Within PET-OMat-S (machine-learned potential), tetragonal TiAlN₂ (P4/mmm) is found to have a stiffness matrix element C44 of 145.1 GPa.

Ti2Ni2AlP (R3m) was studied in PET-OMat-S+D3(BJ) (machine-learned potential), where its stiffness matrix element C44 equals 87.58 GPa.

Within SevenNet-l3i5 (machine-learned potential), trigonal ordered HgS₀.₈₇₅Se₀.₁₂₅ (P3m1) is found to have a stiffness matrix element C44 of 11.55 GPa.

Within GGA-PBE, CuAu-ordered In₀.₅Ga₀.₅Sb (P-4m2) (remark: doubtful) is found to have a stiffness matrix element C44 of 28.76 GPa, a Poisson's ratio (Voigt–Reuss–Hill average) of 0.274, a Vickers hardness HV from an empirical formula of 3.235 GPa, a longitudinal sound velocity vl (polycrystalline) of 3.586 km s⁻¹, a polycrystalline shear wave velocity of 2.001 km s⁻¹ and a θD^el of 206.3 K.

Au2In (I4/mmm) was studied in MACE-MPA-0 (machine-learned potential), where its stiffness matrix element C44 equals 16.26 GPa, its Poisson's ratio (Voigt–Reuss–Hill average) equals 0.417, its longitudinal sound velocity vl (polycrystalline) equals 2.832 km s⁻¹, its polycrystalline shear wave velocity equals 1.066 km s⁻¹ and its θD^el equals 132.7 K.

tetragonal PbSi₄C₃Ge₂ (I-4m2) was studied in MACE-MPA-0 (machine-learned potential) (remark: doubtful: it relaxed to a cell whose proportions differ from the given one's by over 8%), where its stiffness matrix element C44 equals 46.83 GPa, its Poisson's ratio (Voigt–Reuss–Hill average) equals 0.344, its longitudinal sound velocity vl (polycrystalline) equals 5.543 km s⁻¹, its polycrystalline shear wave velocity equals 2.702 km s⁻¹ and its θD^el equals 359.8 K.

Within PET-OMAD-S (machine-learned potential), CsKMgS2 (P-4m2) is found to have a stiffness matrix element C44 of 8.61 GPa and a Poisson's ratio (Voigt–Reuss–Hill average) of 0.352.

InScO3 (R32) was studied in SevenNet-l3i5 (machine-learned potential), where its stiffness matrix element C44 equals 65.43 GPa, its Poisson's ratio (Voigt–Reuss–Hill average) equals 0.326, its longitudinal sound velocity vl (polycrystalline) equals 6.752 km s⁻¹, its polycrystalline shear wave velocity equals 3.434 km s⁻¹ and its θD^el equals 492.0 K.

Within PET-OMat-S (machine-learned potential), MgSnSeTe (R3m) is found to have a stiffness matrix element C44 of 19.83 GPa, a Poisson's ratio (Voigt–Reuss–Hill average) of 0.286, a longitudinal sound velocity vl (polycrystalline) of 3.550 km s⁻¹, a polycrystalline shear wave velocity of 1.944 km s⁻¹ and a θD^el of 214.2 K.

trigonal Ni₂PI (P3m1) was studied in MACE-MPA-0 (machine-learned potential) (remark: doubtful: it relaxed to a cell whose proportions differ from the given one's by over 8%), where its stiffness matrix element C44 equals 4.14 GPa, its Poisson's ratio (Voigt–Reuss–Hill average) equals 0.326, its longitudinal sound velocity vl (polycrystalline) equals 2.708 km s⁻¹, its polycrystalline shear wave velocity equals 1.376 km s⁻¹ and its θD^el equals 162.6 K.

Within Stillinger-Weber (force field), tetragonal ordered Cd₀.₅Hg₀.₅S (P-4m2) (on the lattice of CdHgSe2) is found to have a stiffness matrix element C44 of 33.82 GPa, a Poisson's ratio (Voigt–Reuss–Hill average) of 0.237, a longitudinal sound velocity vl (polycrystalline) of 3.880 km s⁻¹, a polycrystalline shear wave velocity of 2.279 km s⁻¹ and a θD^el of 247.9 K.

Within GGA-PBE, rock-salt scandium monosulfide (Fm-3m) is found to have a stiffness matrix element C44 of 32.58 GPa, a ħω_p (directional average) of 6.531 eV, a mean ρ0 × λ over crystal directions of 8.650 10⁻¹⁶ Ω m², a Poisson's ratio (Voigt–Reuss–Hill average) of 0.276, a longitudinal sound velocity vl (polycrystalline) of 6.894 km s⁻¹ and a polycrystalline shear wave velocity of 3.835 km s⁻¹.

rhombohedral IrCu (R-3m) was studied in PET-OMat-S (machine-learned potential), where its stiffness matrix element C44 equals 65.09 GPa, its Poisson's ratio (Voigt–Reuss–Hill average) equals 0.320, its longitudinal sound velocity vl (polycrystalline) equals 4.717 km s⁻¹, its polycrystalline shear wave velocity equals 2.428 km s⁻¹ and its θD^el equals 340.4 K.

Within CHGNet 0.3.0 (machine-learned potential), tetragonal ordered Mg₀.₅Hg₀.₅Se (P-4m2) (on the lattice of CdHgSe2) is found to have a stiffness matrix element C44 of 4.86 GPa, a Poisson's ratio (Voigt–Reuss–Hill average) of 0.436, a longitudinal sound velocity vl (polycrystalline) of 2.819 km s⁻¹, a polycrystalline shear wave velocity of 0.946 km s⁻¹ and a θD^el of 102.8 K.

rhombohedral ordered Mg₀.₆Zn₀.₄O (R-3m) was studied in SevenNet-l3i5 (machine-learned potential), where its stiffness matrix element C44 equals 58.73 GPa.

Within PET-OMat-S (machine-learned potential), tetragonal BaSrSbCl (P4/mmm) is found to have a stiffness matrix element C44 of 9.76 GPa, a Poisson's ratio (Voigt–Reuss–Hill average) of 0.267, a longitudinal sound velocity vl (polycrystalline) of 3.406 km s⁻¹, a polycrystalline shear wave velocity of 1.920 km s⁻¹ and a θD^el of 189.6 K.